Computed values

ZrNbSb (I4/mmm), (100) in-plane biaxial strain of -2%; DFT-r2SCAN; length of lattice vector c: 14.69 Å; ρ_calc: 8.072 g/cc; average nearest-neighbor distance: 2.890 Å; distance from antimony to the closest atom in its first coordination shell: 2.872 Å; longest Sb–neighbour distance in the first coordination sphere: 2.951 Å; (100) out-of-plane strain: 3.033 %